compound; symmetry; system; theory; remark; result
ErV; P-6m2; -; PET-OMat-S (machine-learned potential); doubtful: it relaxed to a cell whose proportions differ from the given one's by over 8%; min. optical phonon freq. at Γ (imag. as negative) 81.72 cm^-1
AlBN2; P3m1; -; PET-MAD-S 1.6 (machine-learned potential); -; min. optical phonon freq. at Γ (imag. as negative) 318.3 cm^-1
Ti3NbC4; P-43m; -; PET-OMat-S (machine-learned potential); -; min. optical phonon freq. at Γ (imag. as negative) 192.1 cm^-1
Ta3Mo; P4/mmm; ε_biax = -0.75% in the (001) plane; DFT (LDA); -; min. optical phonon freq. at Γ (imag. as negative) 130.8 cm^-1
GaAl3N4; P-43m; shear strain of +5.4% between the [001] and [110] directions; DFT (LDA); -; min. optical phonon freq. at Γ (imag. as negative) 244.4 cm^-1
2H-AgGaO2; -; -; DFT (PBE); -; "min. optical phonon freq. at Γ (imag. as negative) 37.19 cm^-1; average ε_∞ 6.191; n_∞ (orientational average) 2.488; birefringence (n_e − n_o) -0.089"
Pb2In2Se5; P-3m1; -; r2SCAN+rVV10; -; min. optical phonon freq. at Γ (imag. as negative) 26.91 cm^-1
α-Li3N; -; -; DFT (PBEsol); doubtful; min. optical phonon freq. at Γ (imag. as negative) -96.63 cm^-1
HfS2; P-3m1; on the lattice of HfSe2; optB88-vdW; -; min. optical phonon freq. at Γ (imag. as negative) 125.5 cm^-1
Fe2Co3Ni3; P-4m2; -; PET-OMat-S (machine-learned potential); -; min. optical phonon freq. at Γ (imag. as negative) 156.7 cm^-1
SSeI4; Cmmm; at 2 GPa; rev-vdW-DF2; -; min. optical phonon freq. at Γ (imag. as negative) -177.8 cm^-1
hcp Ru; P63/mmc; (0001)-plane biaxial strain: +2.25%, cell clamped out of plane; optB86b-vdW; -; min. optical phonon freq. at Γ (imag. as negative) 184.4 cm^-1